DFT results

[LDA] ordered Zr₀.₅Ti₀.₅Pd [P4/mmm, tetragonal], (110) face, 8.7 Å thick film: density of states within about 0.2 eV of the Fermi level = 1.140 states/eV per atom
[PBEsol] Sc₆IrAs₂ [P6̄2m, hexagonal], (101̄0) face, 19.0 Å thick film: density of states within about 0.2 eV of the Fermi level = 1.187 states/eV per atom
[v2-sregTM] TaMo2B2 [P4/mbm], (100) surface, 12.1 Å film: density of states within about 0.2 eV of the Fermi level = 0.481 states/eV per atom
[SCAN+rVV10] CsRh₂As₂ [I4/mmm, tetragonal]: density of states within about 0.2 eV of the Fermi level = 0.287 states/eV per atom